An O atom (bonded to 2 In and 1 Zn; 3.41 Å from the defect) at an O vacancy holding one H (charge -1; as H on metal; the missing O was bonded to 1 Ga and 2 Zn; nearest metals Zn at 1.4 Å, Ga at 1.8 Å, Zn at 2.0 Å, Zn at 3.4 Å and In at 3.6 Å) in amorphous InGaZnO_x (In/Ga/Zn molar ratio 1/1/4) was studied in r2SCAN (remark: such values missed their lab check; a learned potential made the glass; it may ionize in a larger cell; metals trap two of the electrons, and in HSE06 such forms are almost never as stable as charge +1), where its quadrupole coupling C_Q of ¹⁷O equals 5.98 MHz and its field-gradient asymmetry η equals 0.56. A defect pair of a C substitutional on P and a C substitutional on P (C_P–C_P) in zinc-blende InP (charge +2, atom: In with 1 C at 2.32 Å, 2 P at 2.62 Å and 1 In at 3.05 Å, 1.9 Å from the defect) was studied in PBEsol ΔSCF on r2SCAN geometries (remark: such values missed their lab check, which had only other elements; one k-point can split like atoms by about 0.3 eV), where its core-level In 3d binding-energy shift (relative to the perfect crystal) equals 0.50 eV. interstitial hydrogen in amorphous indium aluminum zinc oxide (In:Al:Zn = 3:1:2) (mean across sites) was studied in HSE06 (relaxed in HSE06) + transition-state theory with r2SCAN prefactors (remark: a learned potential made the glass; not checked against measurements; in r2SCAN it would probably ionise first at some sites; a larger cell would probably lower r2SCAN's barrier at most sites), where its log10 of the lowest-barrier hop's rate per second (charge -1, from H on metal to a hydroxyl, at 100 °C) equals -1.0, its log10 of the lowest-barrier hop's rate per second (charge -1, from H on metal to a hydroxyl, at 250 °C) equals 3.1 and its log10 of the lowest-barrier hop's rate per second (charge -1, from H on metal to a hydroxyl, at 400 °C) equals 5.4. Within rev-vdW-DF2, a bilayer of GaSe-type Ga2SeTe (Te-Ga-Ga-Se from the bottom) on ZrSe2 in AbC CaaC stacking (stacking sequence read from the bottom up, capital letters denote anions, lattice-matched by strain) (remark: not checked against measurements; rough, as the gap is nearly or fully closed; sensitive to the choice of valence shells) is found to have an energy relative to AbC AbbA stacking of 86.05 meV per unit cell and an interlayer spacing between the facing atomic planes of 3.828 Å. A vanadium substitutional on Ga in GaAl₃P₄ [P4̄3m] (atomically ordered alloy) was studied in r2SCAN, where its Bader charge of the V atom (defect charge +1) equals 1.39 e, its Bader charge of the V atom (defect charge 0) equals 1.33 e and its Bader charge of the V atom (defect charge -1) equals 1.19 e. the reaction N2H4* → 2 NH2* on Mo(110) precovered with 12.5 CO per nm² (1.12 nm² cell) was studied in rev-vdW-DF2 (remark: this method missed its lab check on clean surfaces' barriers; any barrier to entering the layer is left out), where its energy of the transition state relative to the gas-phase reactant equals -0.34 eV. Within PBE0-D3(BJ)/SMD//B3LYP-D4 with no outer waters, the aqueous conversion of [Cd(C2H4NO2)(OH)(H2O)4] (octahedral, singlet, ligand bound by 1 amine N) to [Cd(C2H4NO2)(OH)(H2O)] (tetrahedral, singlet, ligand bound by 1 amine N and 1 carboxyl O) (balanced by liquid water; ligand, in any protonation state: glycinate) (remark: not checked against measurements) is found to have a standard Gibbs energy change at 25 °C of -31.3 kJ/mol. Within HSE06 at r2SCAN's lattice, a defect pair of a Te substitutional on As and the H interstitial (Te_As–Hᵢ) in zinc-blende AlAs (charge 0, C3v symmetry, local vibrational mode: the 2nd highest of 2, a bend or wag of H across its bond to Al, 2-fold degenerate) is found to have a harmonic wavenumber (64-site cell, one k-point) of 770 cm-1. Within PBE0-D3(BJ) on r2SCAN+rVV10 geometries, the reaction Si-N + H2S → Si-SH + H-N of one molecule with one Si-N bond in amorphous SiOCN containing 11 atomic percent hydrogen (modeled as Si₄₀O₄₀N₁₈C₁₀H₁₄) (site-averaged over 3 representative bonds) (remark: barely checked against measurements; the glass is a bond-switching model; probably about 0.2 eV too low, to judge by coupled cluster on molecules; at some sites the attacked bond doesn't fully break) is found to have a transition-state energy (relative to the free gas and the empty glass) of 2.04 eV and an activation barrier (from the molecule's lowest state beside the bond) of 2.57 eV. A Ga atom (bonded to 4 O; 3.47 Å from the defect) at an O vacancy (charge 0; the missing O was bonded to 1 In, 1 Ga and 1 Zn; nearest metals Ga at 1.6 Å, Zn at 1.6 Å, In at 1.9 Å, Ga at 3.5 Å and Ga at 3.6 Å) in amorphous InGaZnO4 (cooled at 3 K/ps) was studied in r2SCAN (remark: such values missed their lab check; a learned potential made the glass), where its quadrupole coupling C_Q of ⁷¹Ga equals 19.0 MHz and its field-gradient asymmetry η equals 0.20. Within RPBE-D3//r2SCAN+rVV10, acetylacetone (enol) adsorbed on β-Si3N4(0001) with 6.0 Si-H and 6.0 NH per nm² (molecular adsorption, coverage 0.67 nm⁻²) (remark: not checked against measurements) is found to have an adsorption energy (negative if bound) of -0.57 eV. The reaction HF(g) → F(surface) + 1/2 H2(g) on initially bare Cu(100), after adsorbing 3.9 F per nm² (1.01 nm² cell) was studied in rev-vdW-DF2//r2SCAN+rVV10 (remark: r2SCAN+rVV10 missed its lab check), where its mean reaction energy (from zero up to this coverage) equals -0.25 eV. Within r2SCAN ΔSCF, a Ga atom (with a share of the trapped electrons; neighbours O at 1.90, 1.93 and 2.04 Å; nearest metal Ga at 2.51 Å; 2.11 Å from the defect) at an O vacancy holding one H (charge -1; as H on metal; the missing O was bonded to 3 Ga; nearest metals Ga at 1.6 Å, Ga at 2.1 Å, Ga at 2.2 Å, Zn at 3.2 Å and Ga at 3.6 Å) in a-GaZnO (Ga:Zn = 5:1) (remark: not checked against measurements; a learned potential made the glass; metals trap two of the electrons; without the cell's charged background, about 0.2 eV higher per unit of positive charge) is found to have a core-level Ga 2p binding-energy shift (relative to its element's mean in the defect-free film) of -0.22 eV. Within LDA, Sc- and P-codoped o-HfO₂ (Pca2₁), Sc at 6.25% and P at 6.25% of the cation sublattice (unstressed, disorder represented by a single Hf₂₈Sc₂P₂O₆₄ quasirandom cell) (remark: not checked against measurements) is found to have a lattice constant a of 5.206 Å, a lattice constant b of 4.955 Å and a lattice constant c of 4.995 Å. Within rev-vdW-DF2//r2SCAN+rVV10, fluorinated anatase TiO2(101), with 5.2 terminal F and 5.2 bridging F per nm², after replacing 1.7 O per nm² by 2 F each (1.16 nm² cell) (remark: a rebuilt layer, which a real surface needn't reach) is found to have a shift of the vacuum level from the unmodified surface (against the potential deep in the slab) of 0.09 eV. the gas-phase dissociative electron attachment e⁻ + ScCl3(thf) → ScCl2(thf) + Cl⁻ (thf: tetrahydrofuran) was studied in r2SCAN-D4//ωB97X-D3(BJ) (remark: not checked against measurements), where its thermochemical threshold energy at 0 K equals 1.76 eV.